With HSE06+D3, we obtain for C$_{22}$H$_{18}$N$_{4}$O$_{6}$S$_{2}$ in P2$_{1}$/c (+0.5% [100] uniaxial strain) a calculated electronic band gap of 2.10 eV.
Calculations on Au$_{2}$InPd$_{7}$Sn$_{2}$ in Cm (at a pressure of 5 GPa) with DFT (PBEsol) yield a density of electronic states g(E) within roughly 0.4 eV on either side of the Fermi level of 0.416 states/eV per atom.
With TASK, we obtain for BaO$_{3}$Pt in P6$_{3}$22 a harmonic mean of the directional hole effective masses of 2.081 m0.
With EAM (force field), we obtain for Fe$_{2}$Ni$_{3}$Pt$_{5}$ in C2/m (+1% [010] uniaxial strain) an atomic volume of 12.7 Å3/atom.
With DFT (PBEsol), we obtain for Al$_{4}$CuRu$_{2}$ in R-3m a ΔH$_{f}$ of -0.46 eV/atom.
With DFT (LDA), we obtain for Bi$_{2}$GeLa in P4/mmm (remark: doubtful) a density of electronic states g(E) within roughly 0.2 eV on either side of the Fermi level of 0.645 states/eV per atom and a ⟨v$_{F}$⟩ of 6.431 10⁵ m/s.
With DFT (r2SCAN), we obtain for Y2Ga2Se in R-3m (-3% biaxial strain in the (0001) plane) a density of electronic states g(E) within roughly 0.2 eV on either side of the Fermi level of 0.204 states/eV per atom, an elastic strain energy of 24.90 meV/atom and a mean in-plane stress (negative in compression) of -6.120 GPa.
With DFT (PBEsol), we obtain for Co$_{2}$Ni$_{3}$Ru$_{2}$ in R3m a density of 10.27 g/cm3, an average nearest-neighbor distance ⟨d$_{NN}$⟩ of 2.478 angstrom, an a-axis length of 2.556 angstrom, a unit cell dimension c of 42.56 angstrom and a mean bond length between the Ru site and its 12 nearest neighbours of 2.574 angstrom.
Calculations on HgSe$_{2}$Te$_{2}$Zn$_{3}$ in R3m with Stillinger-Weber (force field) yield a compression modulus of 67 GPa.
Calculations on GaY3N4 in C2/m with DFT (PBEsol) yield an electron effective mass m* of 0.27 m0.
Calculations on orthorhombic Br$_{3}$CsPb (-2.4% [010] uniaxial strain) with MGGAC yield a calculated E$_{g}$ (direct) of 3.834 eV.
With PET-OMAD-S (machine-learned potential), we obtain for C$_{2}$SeSn$_{4}$Te in P-6m2 (at a pressure of 3 GPa) an atomic volume of 19.1 Å3/atom.